Computed values

r2SCAN+rVV10 run on Pt(111) (clean surface), bis(cyclopentadienyl)dimethylhafnium adsorbed, 1.07 nm² cell (remark: a lower, reacted state exists; its electronic state is in doubt) finished: d(Hf_ads–Pt_surf), shortest = 2.84 Å, d(C_ads–Pt_surf), shortest = 2.09 Å, maximum adsorption-induced Hf–C bond stretching in the molecule = 18 %, q_Bader of the adsorbed molecule = 0.80 e